Calculated properties

| Crystal | Space group | Method | B<sub>0</sub> [GPa] |
|---|---|---|---|
| MgWN2 | P63/mmc | r2SCAN | 279 |